First-principles data

* gas-phase bond fission of CoI2 yielding CoI + I: CCSD(T)//ωB97X-D3(BJ) (remark: not checked against measurements; includes a large, rough spin-orbit shift) bond dissociation energy at 0 K 2.99 eV
* gas-phase dissociation InMeEt → InMe + C2H5: PBE0-D3(BJ)//ωB97X-D3(BJ) (remark: not checked against measurements) bond dissociation energy at 0 K 0.88 eV
* the gas-phase dissociation HfMe → Hf + CH3: ωB97M-V//ωB97X-D3(BJ) (remark: not checked against measurements; an atom's spin-orbit lowering may be too small) bond dissociation energy at 0 K 2.97 eV
* gas-phase dissociation GaMe3(NH3) → GaMe2(NH3) + CH3: ωB97M-V//ωB97X-D3(BJ) (remark: not checked against measurements) bond dissociation energy at 0 K 3.36 eV
* gas-phase dissociation SbH2(iPr) → SbH(iPr) + H: ωB97M-V//ωB97X-D3(BJ) (remark: not checked against measurements) bond dissociation energy at 0 K 2.78 eV
* gas-phase bond fission of FeI2(CO) yielding FeI(CO) + I: CCSD(T)//ωB97X-D3(BJ) (remark: not checked against measurements) bond dissociation energy at 0 K 2.23 eV
* gas-phase dissociation Ga(NHMe)3 → Ga(NHMe)2 + NHMe: r2SCAN-D4//ωB97X-D3(BJ) (remark: not checked against measurements) bond dissociation energy at 0 K 3.18 eV
* gas-phase dissociation TaF5(NMe3) → TaF5 + NMe3: B2GP-PLYP-D3(BJ)//ωB97X-D3(BJ) (remark: not checked against measurements) bond dissociation energy at 0 K 1.55 eV
* gas-phase bond fission of TaO(NH2)3 yielding Ta(NH2)3 + O: ωB97M-V//ωB97X-D3(BJ) (remark: not checked against measurements) bond dissociation energy at 0 K 8.29 eV
* the gas-phase dissociation B(OiPr) → B + OiPr: CCSD(T)//ωB97X-D3(BJ) (remark: not checked against measurements) bond dissociation energy at 0 K 6.29 eV
* gas-phase dissociation c-C3F6O → C2F3O (SMILES F[C]1OC1(F)F) + CF3, parent molecule: hexafluoropropylene oxide: B2GP-PLYP-D3(BJ)//ωB97X-D3(BJ) (remark: not checked against measurements) bond dissociation energy at 0 K 4.08 eV
* the gas-phase dissociation SiEtCl → SiEt + Cl: r2SCAN-D4//ωB97X-D3(BJ) (remark: not checked against measurements) bond dissociation energy at 0 K 4.51 eV
* gas-phase bond fission of GaCl3(C2H4) yielding GaCl2(C2H4) + Cl: PBE0-D3(BJ)//ωB97X-D3(BJ) (remark: not checked against measurements) bond dissociation energy at 0 K 3.97 eV
* the gas-phase dissociation Mo(O)HCl → MoOCl + H: PBE0-D3(BJ)//ωB97X-D3(BJ) (remark: not checked against measurements) bond dissociation energy at 0 K 2.81 eV
* the gas-phase dissociation SiF(OMe) → SiF + OCH3: ωB97M-V//ωB97X-D3(BJ) (remark: not checked against measurements) bond dissociation energy at 0 K 4.99 eV
* gas-phase bond fission of MoFCl5 yielding MoFCl4 + Cl: ωB97M-V//ωB97X-D3(BJ) (remark: not checked against measurements; far from the other functionals) bond dissociation energy at 0 K 0.98 eV
* gas-phase bond fission of HCOOH yielding HOCO + H, parent molecule: formic acid: B2GP-PLYP-D3(BJ)//ωB97X-D3(BJ) (remark: not checked against measurements) bond dissociation energy at 0 K 4.16 eV
* gas-phase dissociation SnCl3(OtBu) → SnCl2(OtBu) + Cl: ωB97M-V//ωB97X-D3(BJ) (remark: not checked against measurements) bond dissociation energy at 0 K 3.62 eV
* SnCl(OH) → SnCl + OH (gas phase): r2SCAN-D4//ωB97X-D3(BJ) (remark: not checked against measurements) bond dissociation energy at 0 K 3.95 eV
* gas-phase dissociation AgCp → Ag + Cp: ωB97M-V//ωB97X-D3(BJ) (remark: not checked against measurements) bond dissociation energy at 0 K 1.56 eV
* gas-phase bond fission of IrCl3Br yielding IrCl2Br + Cl: B2GP-PLYP-D3(BJ)//ωB97X-D3(BJ) (remark: not checked against measurements; a ground state's spin is unsure) bond dissociation energy at 0 K 2.22 eV
* gas-phase bond fission of WSCl3 yielding WCl3 + S: PBE0-D3(BJ)//ωB97X-D3(BJ) (remark: not checked against measurements) bond dissociation energy at 0 K 4.90 eV
* gas-phase dissociation GaEtCl2 → GaEtCl + Cl: ωB97M-V//ωB97X-D3(BJ) (remark: not checked against measurements) bond dissociation energy at 0 K 4.36 eV
* the gas-phase dissociation tmeda → CH2NMe2 + CH2NMe2, parent molecule: tetramethylethylenediamine: CCSD(T)//ωB97X-D3(BJ) (remark: not checked against measurements) bond dissociation energy at 0 K 3.07 eV